Calculated properties

* AsB2P in P3m1, trigonal, superlattice period 4 + 4: r2SCAN ρ 4.180 g cm⁻³, average nearest-neighbor distance 2.002 Å, cell length a 3.280 Å, lattice constant c 21.75 Å, mean bond length at the P site for 4-fold coordination 1.997 Å, mean bond length at the As site for 4-fold coordination 2.041 Å
* BaPd2Si in R-3m, rhombohedral: r2SCAN ρ 6.936 g cm⁻³, average nearest-neighbor distance 2.737 Å, cell length a 4.292 Å, lattice constant c 17.03 Å, Si-site bond length averaged over the 6 nearest neighbours 2.531 Å
* As3Ga8PSb4 in R3m, rhombohedral: r2SCAN ρ 5.308 g cm⁻³, average nearest-neighbor distance 2.508 Å, cell length a 4.160 Å, lattice constant c 81.44 Å, Ga-site bond length averaged over the 4 nearest neighbours 2.549 Å
* MgS3Zn2 in R3m, rhombohedral: PBEsol ρ 3.435 g cm⁻³, average nearest-neighbor distance 2.337 Å, cell length a 3.845 Å, lattice constant c 28.46 Å, Mg-site bond length averaged over the 4 nearest neighbours 2.408 Å